We ran DFT-r2SCAN on Ga4PtNiSc2 [Amm2, No. 38] and found that its electrons per atom (filled shells, Ga 4s) is 1.1, its band centre from the Fermi level (filled shells, Ga 4s) is -6.95 eV, its electrons per atom (filled shells, Ga 4p) is 2.4 and its band centre from the Fermi level (filled shells, Ga 4p) is -3.37 eV. When CeCo2P2 [I4/mmm] is calculated with DFT-r2SCAN, the log moment slope with log volume is 2.28 and the hydrostatic bulk modulus is 137 GPa. When OsNbLiGe [F-43m, No. 216] is calculated with DFT-r2SCAN, the electron density of states mass is 0.72 m_e, the effective density of conduction states at 300 K is 1.5e+19 per cm³, the distance to the next conduction band is 1.49 eV, the hole mass is 0.50 m_e, the hole density of states mass is 2.0 m_e and the effective density of valence states at 300 K is 7.3e+19 per cm³. We ran r²SCAN+rVV10 on C8H11NO2S [P-1] and found that its electrons per atom (filled shells, N 2p) is 3.9, its band centre from the valence band top (filled shells, N 2p) is -5.28 eV, its electrons per atom (filled shells, S 3p) is 1.4 and its band centre from the valence band top (filled shells, S 3p) is -7.33 eV. We ran DFT-r2SCAN on InCoLa4Te [Cmcm, No. 63] and found that its permittivity at 633 nm (ε1) is -0.25 and its permittivity at 633 nm (ε2) is 13. We ran r²SCAN+rVV10 on Ta2MnSe2S4 [Cc, No. 9] and found that its magnetisation is 0.002 T and its spin polarisation at Fermi level is -1 %. When Mg6ZnMnO8 [P4/mmm] is calculated with r²SCAN+U, the energy above hull is 27 meV/atom and the density is 4.26 g/cm³. When Zn3CuLa2 [Pmm2, No. 25] is calculated with DFT-r2SCAN, the interband ε2 (0.5 eV) is 88, the interband ε2 (0.75 eV) is 52, the interband ε2 (1 eV) is 39, the interband ε2 (1.25 eV) is 34, the interband ε2 (1.5 eV) is 26 and the interband ε2 (2 eV) is 13. We ran DFT-r2SCAN on FeTiP [P21/m, No. 11] and found that its plasma frequency is 1.90 eV, its rms Fermi velocity is 1.88 ×10⁵ m/s, its resistivity times mean free path is 27.9 ×10⁻¹⁶ Ω m², its lowest plasma frequency is 1.55 eV, its highest plasma frequency is 2.25 eV and its resistivity times mean free path along best axis is 20.4 ×10⁻¹⁶ Ω m². We ran DFT-HSE06 on Ba2NiIrO6 [Fm-3m] and found that its calculated least direct gap is 1.94 eV. When LS2 (Li2Si2O5) [Ccc2, No. 37] is calculated with DFT-r2SCAN, the mean Bader charge (Li) is 0.90 e, the mean Bader charge (Si) is 3.34 e and the mean Bader charge (O) is -1.69 e. When V2P3O12 [P21/c, No. 14] is calculated with r²SCAN+U, the calculated least direct gap is 0.67 eV. We ran DFT-r2SCAN on Al4Co3Ti8 [P-4m2, No. 115] and found that its formation energy is -0.34 eV/atom. When C15H21N2P [P-1] is calculated with r²SCAN+rVV10, the energy above hull is 122 meV/atom, the cohesive energy is 4.66 eV/atom and the density is 1.21 g/cm³. We ran r²SCAN+U on V2NbSr3O9 [P2, No. 3] and found that its volume is 12.1 Å³/atom. When TlRbClF [P3m1, No. 156] is calculated with r²SCAN+rVV10, the distance to the next valence band is 0.86 eV.